compound & symmetry & system & theory & density of electronic states g(E) within roughly 0.4 eV on either side of the Fermi level [states/eV per atom] \\
\hline
L12 Ir$_{3}$Ti & Pm$\bar{3}$m, #221 & vanadium substituting for iridium, 1 in 24 & hybrid DFT (HSE06) & 0.479 \\